When wz-ZnO:Li,In with 8.33% Li and 8.33% In as percentages of all cation sites (stress-free, Zn40Li4In4O48 SQS supercell, one configuration) is calculated with PBEsol (remark: not checked against measurements; the gap is narrow, which makes responses unsure), the piezoelectrically stiffened longitudinal sound velocity along the c axis is 5.62 km/s.

When a free-standing 1.27 nm diameter [100] nanowire of W [Im-3m] (25 atoms per repeat) is calculated with PBEsol + non-self-consistent spin-orbit coupling on rescaled r²SCAN geometries, the density of states at the Fermi level is 0.706 states/(eV atom).

When the gas-phase reaction NbI5 + NH3 → NbI4(NH2) + HI is calculated with CCSD(T)//ωB97M-V (remark: not checked against measurements; the barrier from the reactants' complex may be much higher), the ΔH^‡ at 298 K for one step, referenced to isolated reactants is 37.7 kJ mol⁻¹.

When interstitial molecular N2 in amorphous In-Ga-Zn-O with In:Ga:Zn of 1:3:2 (cavity-adjacent position occupied in the 0 charge state by molecular N2, with a 2.29 Å Zn–N bond and the second N uncoordinated by metal, εF at the CBM, chemical potential taken from N2 gas) is calculated with r²SCAN (remark: a learned potential made the glass; not checked against measurements; without dispersion; one site in one model), the formation energy at charge 0 is 1.49 eV.

We ran r²SCAN on r²SCAN+rVV10 geometries on a surface Ru atom (bonded to 6 Al and 4 Ru, and to Cl and Mo of the adsorbate; 0.2 Å above the adsorbate-free surface's top heavy atom) beside reacted MoOCl4 (split into Cl3MoO (on Al and Ru) and Cl (on Al and Ru)) on pristine RuAl(110) (at a coverage of 1.00/nm²) (remark: other products may be lower) and found that its Bader effective charge of ruthenium in the ground state is -1.46 e and its Bader atomic charge q(Ru) in the core-hole final state, hole charge counted is -1.35 e.

We ran ωB97X-D3(BJ) on gaseous Ni(EtCp) (name: (ethylcyclopentadienyl)nickel) and found that its Ni partial atomic charge (Hirshfeld) is 0.22 e, its sum of Hirshfeld atomic charges over the ethylcyclopentadienyl ligand is -0.22 e, its Ni Hirshfeld spin population is 0.90 and its Hirshfeld spin population on the ethylcyclopentadienyl ligand is 0.10.

When an O atom (neighbours Ga at 1.92 Å (which has 4 O), Ga at 1.92 Å (3 O), In at 2.39 Å (7 O), In at 2.44 Å (6 O); 3.07 Å from the defect) at an O vacancy (charge +1; the missing O was bonded to 2 In and 1 Ga; nearest metals Ga at 1.8 Å, In at 2.5 Å, In at 2.6 Å, Ga at 2.9 Å and In at 3.6 Å) in a-In-Ga-O (cation ratio In:Ga = 3:1) is calculated with LAK on r²SCAN geometries (remark: not checked against measurements; a learned potential made the glass; it may ionize in a larger cell; this form is never the stable one in HSE06), the ¹⁷O Fermi contact term is -46.6 MHz, the smallest-magnitude principal value of the ¹⁷O hyperfine tensor is -36.3 MHz, the ¹⁷O hyperfine tensor eigenvalue of second-largest magnitude is -36.4 MHz and the principal value of A(¹⁷O) with the largest magnitude is -67.2 MHz.

We ran LAK on r²SCAN geometries on an In atom (bonded to 5 O; to 6 O without the defect; 2.49 Å from the defect) at an O vacancy holding two H (charge 0; as two H on metals; the missing O was bonded to 2 In, 1 Ga and 1 Zn; nearest metals Ga at 2.0 Å, In at 2.4 Å, Zn at 2.4 Å, In at 2.5 Å and In at 3.2 Å) in amorphous mixed oxide of indium, gallium and zinc in the atomic proportions 4:1:1 (remark: such values missed their lab check, which had only other elements; a learned potential made the glass) and found that its QCC C_Q for In-115 is 255 MHz.